According to DFT-PBE, ordered In0.5Sc0.25Al0.25N in #121 has a CBM effective mass of 0.23 m0. According to DFT-PBE, Li2TaNbO6 in Amm2 (remark: doubtful) has a CBM effective mass of 2.75 m0.